First-principles data

[HSE06] Ni2AgSn in Ama2, at 4 GPa: DOS near EF (about ±0.2 eV) = 0.396 states/eV per atom